HISS+SOC gives LaIrGe (space group #187) a volume per atom of 22.4 Å3/atom.